Within GGA-PBEsol, V4Ta2N3 (space group C2/m, #12) is found to have an atomic volume of 11 Å³ per atom.